- Ra4PtGa2 in #164: r²SCAN density ρ 6.48 g/cc, ΔE vs. competing phases 7 meV atom⁻¹, cohesive energy 2.94 eV/atom, DOS at EF 0.38 per eV per atom